Crystal; Functional; Adatom diffusion barrier on a flat terrace [eV]; Step-down barrier E_down [eV]; log10 of the number of islands per cm²; Uncovered seed fraction at 1 ML [%]; Fraction exchanged into the seed [%]
Rh epilayer grown at 0.03 monolayers/s on a (100)-oriented Rh substrate at 520 K; VASP (PBE); 0.800; 1.03; 12.38; 31.0; 0.0